Computed values

With r2SCAN meta-GGA, we obtain for La7AcZr6N14 [R-3] a density of 7.52 g/cc, an energy relative to competing phases of 47 meV per atom, an E_coh per atom of 6.38 eV per atom and a N(EF) of 0.26 per eV per atom.